{"compound": "gas-phase dissociative ionization e⁻ + Cu(nacnac)(N2) → Cu(N2) + nacnac⁺ (rearranged) + 2 e⁻", "system": "nacnac: N,N'-dimethyl-2,4-pentanediiminato", "method": "PBE0-D3(BJ)//ωB97X-D3(BJ)", "remark": "not checked against measurements; a ligand is only loosely held, with no true bond", "thermodynamic threshold (T = 0 K) [eV]": 8.34}
{"compound": "α-cristobalite SiO2(101) with an F coverage of 4.9 nm⁻²", "system": "ligand transfer F* + CH3COOH → CH3COO* + HF, which hands CH3COO to a top Si atom (originally bonded to 3 O and 1 F), 1.63 nm² supercell", "method": "transition-state theory on ωB97M-V//r2SCAN+rVV10 with a CCSD(T) cluster correction", "remark": "r2SCAN+rVV10 missed its lab check on barriers", "log10 of the pseudo-first-order rate constant in s⁻¹ per free site, from the gas at 1 Torr and 150 °C": -7.2, "log10 of the pseudo-first-order rate constant in s⁻¹ per free site, from the gas at 1 Torr and 250 °C": -5.8, "log10 of the pseudo-first-order rate constant in s⁻¹ per free site, from the gas at 1 Torr and 350 °C": -4.8, "log10 of the first-order rate constant in s⁻¹ for reaction of the adsorbed reactant at 150 °C": -1.2, "log10 of the first-order rate constant in s⁻¹ for reaction of the adsorbed reactant at 250 °C": 1.2, "log10 of the first-order rate constant in s⁻¹ for reaction of the adsorbed reactant at 350 °C": 2.9}
{"compound": "shorted parallel-plate capacitor made of (0001)-oriented WZ Ga0.67Sc0.33N and (111)-oriented, nitrogen-terminated HfN electrodes", "system": "tFE = 8 cation layers, ordered alloy (minority-cation zigzag chains), B1-HfN strained to match the FE, single domain, abrupt electrode/FE interfaces", "method": "RPBE on r2SCAN+rVV10 geometries", "remark": "not checked against measurements; an electrode reconstructed", "out-of-plane internal field E_int in the film (positive if parallel to the polarization) [MV/cm]": -8.1}
{"compound": "uncovered (111) face of rhodium", "system": "band of the C-C stretch of CH bonded to two C and Co (the lower in wavenumber of 2 such; one mode per cell) at the reacting site after the step CoCp(CO)2 → Co(C5H5)(CO)* + CO*, 1.0 nm² surface cell", "method": "r2SCAN+rVV10", "remark": "not checked against measurements; the product may have lower forms", "absolute IR intensity A per cell (E-field perpendicular to the surface) [km/mol]": 0.7}
{"compound": "N vacancy close to the GaN(1-100)/SiO2 interface", "system": "depth in GaN = 0.5 Å, relative to interface 1", "method": "r2SCAN", "remark": "one site in one model; a metastable level in HSE06; the defect moves or rebonds away from this site; includes a wider rearrangement of the stack; the same calculation in HSE06 missed its lab check", "thermodynamic charge transition level ε(+3/+2) referenced to the GaN valence band maximum [eV]": 1.38}
{"compound": "pre-reaction complex of the gas-phase ligand exchange ScBr3 + Ga(CH3)3 → Sc(CH3)Br2 + Ga(CH3)2Br", "system": "calculated as a singlet", "method": "r2SCAN-D4//ωB97X-D3(BJ)", "remark": "not checked against measurements", "enthalpy minus the summed enthalpies of the isolated reactants, all at 298 K [kJ/mol]": -82.8}
{"compound": "non-crystalline InGaZnO4 carrying 6.9 OH per nm² of surface", "system": "surface O atom (bonded to Ga and In, and to Al of the adsorbate; 1.2 Å below the adsorbate-free surface's top heavy atom) beside the adsorbed product of the step O-AlEt2* + H2O → O-AlEt(OH)* + C2H6 (earlier: AlEt3 monomer binds at O-H and loses Et as C2H6), adsorbed at an areal density of 0.86/nm²", "method": "r2SCAN+rVV10", "remark": "one small patch, and a learned potential made the glass; the surface is metastable, as it has a lower form; the product may have lower forms", "d_O-Ga [Å]": 1.82, "d_O-In [Å]": 2.12, "O–Al(ads) bond length [Å]": 1.81}
{"compound": "Al5W", "space_group": "P6322", "system": "complex formed by an Al vacancy defect and C at an interstitial site, Al(2b) vacancy", "method": "r2SCAN", "remark": "not checked against measurements", "relative formation energy of C (most stable site = 0) under extreme Al-rich conditions, at which a native defect forms at no energy cost [eV]": 1.42, "relative formation energy of C (most stable site = 0) under extreme W-rich conditions, at which a native defect forms at no energy cost [eV]": 0.89, "formation energy above that of the most favorable C site, for chemical potentials at the middle of their allowed range [eV]": 1.16}